{"compound": "IOY", "space_group": "P4/nmm", "method": "r2SCAN", "theoretical band gap [eV]": 3.89}
{"compound": "BaEr2SSe4Sr", "space_group": "Cmcm", "method": "PBE", "remark": "4f moments left out", "net magnetization [μB per atom]": 0.00}